{"compound": "adsorbate-free wurtzite-structure ZnO(10-10)", "system": "ordered monolayer of the carboxylic acid C12H22O2 (R-COOH → RCOO* + H*, R = undec-10-enyl, H* on a surface anion)", "method": "r2SCAN+rVV10 on rev-vdW-DF2 geometries", "remark": "not checked against measurements; a small difference, which magnifies errors", "ΔE per added molecule (2.98 → 3.98 molecules/nm², ΔE < 0 favorable) [eV]": -2.3, "ΔE per added molecule (3.98 → 4.47 molecules/nm², ΔE < 0 favorable) [eV]": -2.1}
{"compound": "gaseous MgBr(OH)", "system": "name: bromo(hydroxo)magnesium", "method": "binary-encounter-Bethe (BEB) theory on G0W0 levels//ωB97X-D3(BJ)", "remark": "this method missed its lab check", "σ_max (total electron-impact ionization) [Å²]": 9.08}
{"compound": "the reaction AlCpCl2* → AlCl2* + (Cp)* on Al-terminated D023-ZrAl3(110)", "method": "RPBE//rev-vdW-DF2", "remark": "this method puts whole depositions too far uphill", "reaction energy at infinite separation of the adsorbed species [eV]": -0.06}
{"compound": "alpha-quartz SiO2", "system": "complex of hafnium on the silicon site and sulfur on the oxygen site, charge +1, spin 1/2, about C1 symmetry, nucleus: O with 2 Si at 1.60 to 1.62 Å, 3.05 Å from the atom with the most spin, the higher in isotropic coupling's size of 2 such", "method": "r2SCAN on HSE06 geometries", "¹⁷O quadrupolar coupling constant C_Q [MHz]": -4.78, "site spin magnetisation (Voronoi-cell integration) [electrons]": 0.015}
{"compound": "attack of H3PO4 in water that splits the In–O bond of the anionic indium silicate model cluster [In(OH)3–OSi(OH)3]⁻", "system": "3 additional explicit water molecules, 1 M etchant, pathway in which the metal first binds the incoming group", "method": "LC-ωPBE-D3(BJ)/SMD//B3LYP-D4", "remark": "this method missed its lab check; in ωB97M-V/SMD it lies below a neighboring minimum, so is no barrier from that side; includes the metal's uptake of water; the metal may hold too few waters; forms with a further bridge, which can be much lower, were left out", "ΔG(separated reactants → TS2) at 25 °C (H transfer) [kJ mol⁻¹]": -61.0}
{"compound": "fluorinated (111) surface of cubic bixbyite In2O3 with 3.4 bridging F atoms per nm²", "system": "Si atom (in C3H9Si; bonded to 3 C, and to F of the surface) of reacted SiMe3Cl (split into C3H9FSi (with F from the slab, with no bond to the surface) and Cl (on In)), coverage 0.56 × 10¹⁴ cm⁻²", "method": "r2SCAN ΔSCF on r2SCAN+rVV10 geometries", "remark": "its lab check passed, but had no case like this; other products may be lower", "Si 2p3/2 binding energy (referenced to the vacuum level of the adsorbate-free surface, calibrated to one measured line) [eV]": 107.19}
{"compound": "bare monoclinic ZrO2(001) substrate", "system": "ordered monolayer of the sulfonic acid C8H18O3S (R-SO3H → RSO3* + H*, R = octyl, H* on a surface anion), packing density 2.48 molecules/nm², 2 per supercell", "method": "r2SCAN+rVV10 on rev-vdW-DF2 geometries", "remark": "this kind of calculation missed its lab check; such changes were mostly too negative; the surface may rebuild to a lower form; includes a rearrangement of the surface", "work function shift ΔΦ on coating (vacuum-level step, excluding band bending) [eV]": -1.02}
{"compound": "a free-standing (100) film of 6 cation layers cut from β (C2/m) Ga2O3", "system": "indexed on a 12.2 × 3.0 × 5.8 Å cell, 2×1 cell, with 5 H2O taken up on each face per 35 Å² cell", "method": "r2SCAN+rVV10", "remark": "not checked against measurements; some molecules are loosely bound and turn easily; sensitive to the arrangement of H", "effective coordination number in cation layer 1, counted from the surface with the higher vacuum level": 4.8, "effective coordination number in cation layer 2, counted from the surface with the higher vacuum level": 4.9, "effective coordination number in cation layer 3, counted from the surface with the higher vacuum level": 4.9, "effective coordination number in cation layer 4, counted from the surface with the higher vacuum level": 4.9, "effective coordination number in cation layer 5, counted from the surface with the higher vacuum level": 4.9, "effective coordination number in cation layer 6, counted from the surface with the higher vacuum level": 4.8}
{"compound": "V_O + S near the interface of amorphous Al2O3 on beta-Ga2O3(-201)", "system": "1.1 Å deep in a-Al2O3, measured from interface 1", "method": "HSE06", "remark": "one site in one model; a metastable level; this method missed its lab check", "charge transition level (CTL) +1/0 with the β-Ga2O3 VBM set to zero [eV]": 1.62}
{"compound": "beta-Si3N4", "space_group": "P63/m", "system": "complex of aluminum on the silicon site and magnesium on the silicon site, charge 0, spin 1/2, about C1 symmetry, nucleus: N with 2 Si at 1.73 Å and 1 Mg at 2.05 Å, with the most spin", "method": "DD-PBE0 on HSE06 geometries", "¹⁴N isotropic hyperfine coupling constant [MHz]": 21.2, "¹⁴N dipolar HFCC A_dip (A∥ = A_iso + 2A_dip) [MHz]": 34.1, "quadrupolar coupling constant C_Q for nitrogen-14 [MHz]": 4.44, "site spin magnetisation (Voronoi-cell integration) [electrons]": 0.716}
{"compound": "ordered inverse spinel Zn2SnO4", "space_group": "P4122", "system": "erbium on the tin site", "method": "DD-RSH-CAM", "remark": "a charge may not be stable; this method missed its lab check on levels", "ZPL position for electron capture by a center of charge 0 [eV]": 2.90, "structural relaxation energy after a defect of charge 0 captures an electron [eV]": 1.54, "mean phonon energy of the q → q − 1 electron-capture transition with q = 0 [meV]": 42, "lower limit of the Huang-Rhys parameter for electron capture at q = 0": 36.5, "classical electron capture barrier for charge state 0 [eV]": 0.30, "vertical emission energy for radiative electron capture by the 0 state [eV]": 1.36}
{"compound": "amorphous Ta2O5 with 4.7 OH per nm²", "system": "O atom (bonded to H and C, and to Ta of the surface) of intact adsorbed MeOH, coverage 0.79 per nm²", "method": "r2SCAN+rVV10", "remark": "one small patch, and a learned potential made the glass; the surface is metastable, as it has a lower form", "O–H bond length [angstrom]": 0.96, "O–C bond length [angstrom]": 1.45, "O(adsorbate)-Ta(surface) bond distance [angstrom]": 2.32, "height z (z = 0 at the top heavy atom of the adsorbate-free surface) [angstrom]": -1.8}
{"compound": "Ta", "space_group": "Im-3m", "system": "Ir migration by the interstitial mechanism", "method": "r2SCAN", "remark": "not checked against measurements; activation energies built on it missed their lab check", "3D migration barrier [eV]": 0.17}
{"compound": "reactant adduct in the vapor-phase protolysis step Ta(CH3)3(NH2)Cl + NH3 → Ta(CH3)3(NH2)2 + HCl", "system": "in the singlet electronic state", "method": "r2SCAN-D4//ωB97X-D3(BJ)", "remark": "not checked against measurements", "H_rel (298 K, separated reactants as zero) [kJ mol⁻¹]": -43.1}
{"compound": "TiC (titanium carbide)", "space_group": "Fm-3m", "system": "Sb impurity, chemical potentials bounded by the elemental phases or spontaneous vacancy formation, competing compounds not considered", "method": "optB86b-vdW on r2SCAN geometries", "remark": "the same calculation in r2SCAN missed its lab check; this route is in doubt", "Q (V_Ti mechanism, equilibrium, Ti-rich, from the most stable site) [eV]": 9.10, "C-rich equilibrium activation enthalpy of diffusion via V_Ti, with its most stable site as the zero of energy [eV]": 7.76}
{"compound": "reaction H2* → 2 H* on I-precovered (4.9 nm⁻²), Al/Ir-terminated IrAl(110)", "system": "A = 1.02 nm²", "method": "harmonic transition-state theory on RPBE//rev-vdW-DF2", "log10 of the reverse rate constant in s⁻¹ at 300 °C, per site at unit coverages": -1.8, "log10 of the unblocked reaction probability per gas-surface encounter at 300 °C (no blocking by the layer)": -13.7}
{"compound": "wurtzite AlN", "space_group": "P63mc", "system": "Zn on Al's site, charge 0, spin 1/2, about C3v symmetry, nucleus: Al with 4 N at 1.89 to 1.90 Å, 4.91 Å from the atom with the most spin, mean of 3 alike", "method": "r2SCAN on HSE06 geometries", "²⁷Al C_Q [MHz]": 1.23, "site spin magnetisation (Voronoi-cell integration) [electrons]": 0.003}
{"compound": "Hf(NH)I* dissociation into HfI* and NH* on the Hf/N-terminated HfN(100) surface", "method": "rev-vdW-DF2", "remark": "the saddle is mainly another motion than the bond's breaking", "length of the breaking Hf-N bond in the transition state [angstrom]": 3.80, "magnitude of the TS imaginary frequency with the slab atoms held fixed [cm⁻¹]": 13, "Bader charge on the adsorbate in the transition state (net) [e]": -0.94, "ZPE correction to the forward barrier [eV]": 0.00}
{"compound": "a free-standing (110) film of 4 cation layers cut from rutile (P42/mnm) TiO2", "system": "2×1 cell, with 1 × (3 O replaced by 2 N) on each face per 38 Å² cell", "method": "r2SCAN on r2SCAN+rVV10 geometries", "remark": "not checked against measurements", "surface energy σ (mean of both faces, relative to the crystal and free NH3 and H2O at 0 K) [J m⁻²]": 2.65, "reaction energy per 3 O replaced by 2 N in the bare film, consuming NH3 and releasing H2O (negative if favorable) [eV]": 4.892, "abs(E_vac(top face) − E_vac(bottom face)) [eV]": 0.00}
{"compound": "water-solvated [ReO3(C2H4NO2)(H2O)] complex", "system": "distorted octahedral, singlet, ligand bound by 1 amine N and 1 carboxyl O; ligand, in any protonation state: glycinate", "method": "B3LYP-D4/C-PCM with no outer waters", "length of the O–H bond to the most positive H atom [angstrom]": 0.972, "ZPVE [kJ mol⁻¹]": 278.0, "coordination number of the Re center": 6}
{"compound": "amorphous In-Ga oxide (In:Ga = 3:1)", "system": "O atom (bonded to 3 In and 1 Ga at 2.04 to 2.40 Å), defect-free, quenched sample 5", "method": "LAK on r2SCAN geometries", "remark": "such values missed their lab check; a learned potential made the glass", "C_Q(¹⁷O) [MHz]": -2.35}
{"compound": "CuAu-I ordered In0.5Ga0.5As", "system": "niobium on the gallium site, chemically ordered alloy, most stable configuration at every charge state", "method": "r2SCAN", "remark": "not checked against measurements", "relaxation volume for q = +1, E_F at the VBM [Å^3]": 8.8, "relaxation volume for q = +1, E_F at the CBM [Å^3]": 24.2, "strain derivative of the defect formation energy, dE_f/dε, for biaxial tension in the (001) plane, q = +1, E_F at the VBM [meV/%]": -88, "sensitivity of the formation energy to tensile strain along [100] of the tetragonal unit cell with transverse directions stress-free, charge state +1, E_F = VBM [meV/%]": -43}
{"compound": "NH2NH adsorbed on the Ir(211) surface with 1.6 preadsorbed Cp ligands per nm²", "system": "A = 1.82 nm²", "method": "r2SCAN+rVV10//rev-vdW-DF2", "remark": "the same calculation in rev-vdW-DF2 missed its lab check on clean surfaces; the clean surface's cell may differ in width", "change in adsorbate binding energy from the clean surface (positive = weakened, negative = strengthened) [eV]": 0.29}
{"compound": "indium gallium oxide (amorphous, 2 In per 1 Ga)", "system": "In atom (bonded to 6 O; to 5 O without the defect; 2.58 Å from the defect) at interstitial H (charge +1; as a hydroxyl; nearest metals In at 2.6 Å, In at 2.6 Å, In at 2.8 Å, Ga at 2.8 Å and Ga at 3.0 Å)", "method": "r2SCAN", "remark": "such values missed their lab check, which had only other elements; a learned potential made the glass", "¹¹⁵In quadrupolar coupling constant C_Q [MHz]": -291, "quadrupolar asymmetry parameter η_Q": 0.74}